Within PBEsol, Na2SnBi (space group P4/mmm) is found to have a net moment of 0.00 μB/atom.
wurtzite zinc sulfide was studied in r2SCAN, where its static permittivity equals 8.4. Experimentally, ZnS (cubic, F-43m) has a static permittivity of 8.2 (single crystal, free (constant stress)).
Within a learned potential, harmonic, on a structure that the potential relaxed and DFT didn't, KAg3O2 (space group Ibam) is found to have a lowest optical phonon at Γ (negative if imaginary) by a learned potential of -8 cm⁻¹, a highest phonon at Γ without the LO shift by a learned potential of 544 cm⁻¹, a lowest phonon among the waves that double the cell (negative if imaginary) by a learned potential of 21 cm⁻¹ and a top of the phonon spectrum by a learned potential of 591 cm⁻¹.
Within HSE06, CaMgNa<sub>2</sub>Sb<sub>2</sub> (space group Pmc2<sub>1</sub>, orthorhombic) is found to have a computed least direct gap of 1.49 eV.
O<sub>3</sub>SnTi (space group P-31m, trigonal) was studied in r2SCAN, where its density equals 3.25 g/cm³, its energy above competing phases equals 19 meV/atom and its cohesive energy equals 5.83 eV/atom.
ReP (space group Pnma) was studied in r2SCAN, where its net moment equals 0.00 μB/atom.
Within G0W0@r2SCAN, As<sub>2</sub>Ge<sub>2</sub>Te<sub>5</sub> (space group P-3m1, trigonal) is found to have a least direct gap by G0W0 from r2SCAN of 0.60 eV and an excess of the least direct gap over the band gap by G0W0 from r2SCAN of 0.12 eV.
Mg6NiSi2 (space group P-62m) was studied in PBE, where its volume equals 18.4 Å³/atom.